Computed values

* SrCa(O2)2 [P4/mmm], temperature: 600, bands: hse06, doping: 19: Boltzmann transport with scattering in proportion to the density of states (r²SCAN's bands fitted to HSE06's, with spin-orbit coupling) Seebeck coefficient α at 600 K for 10¹⁹ cm⁻³ electron doping with relaxation time τ ∝ 1/DOS -310 uV/K, Seebeck coefficient at 600 K and a hole concentration of 10¹⁹ cm⁻³ (scattering rate proportional to the DOS) 538 uV/K
* PbSnTe2 [R-3m], temperature: 600, doping: 19: scattering in proportion to the density of states in r²SCAN with spin-orbit coupling Seebeck coefficient α at 600 K for 10¹⁹ cm⁻³ electron doping with relaxation time τ ∝ 1/DOS -26 uV/K, Seebeck coefficient at 600 K and a hole concentration of 10¹⁹ cm⁻³ (scattering rate proportional to the DOS) 27 uV/K
* SiTeS [C2/m, no. 12], temperature: 600, bands: hse06, doping: 19: Boltzmann transport with scattering in proportion to the density of states (r²SCAN's bands fitted to HSE06's, with spin-orbit coupling) Seebeck coefficient α at 600 K for 10¹⁹ cm⁻³ electron doping with relaxation time τ ∝ 1/DOS -430 uV/K, Seebeck coefficient at 600 K and a hole concentration of 10¹⁹ cm⁻³ (scattering rate proportional to the DOS) 464 uV/K
* Ga₄SnSb₂Te [I4̄2m, no. 121], temperature: 600, bands: hse06, doping: 19: Boltzmann transport with scattering in proportion to the density of states (r²SCAN's bands fitted to HSE06's, with spin-orbit coupling) Seebeck coefficient α at 600 K for 10¹⁹ cm⁻³ electron doping with relaxation time τ ∝ 1/DOS -18 uV/K, Seebeck coefficient at 600 K and a hole concentration of 10¹⁹ cm⁻³ (scattering rate proportional to the DOS) 238 uV/K
* thallium bismuth diselenide [R3̄m, no. 166], temperature: 600, bands: hse06, doping: 19: Boltzmann transport with scattering in proportion to the density of states (r²SCAN's bands fitted to HSE06's, with spin-orbit coupling) Seebeck coefficient α at 600 K for 10¹⁹ cm⁻³ electron doping with relaxation time τ ∝ 1/DOS -20 uV/K, Seebeck coefficient at 600 K and a hole concentration of 10¹⁹ cm⁻³ (scattering rate proportional to the DOS) -9 uV/K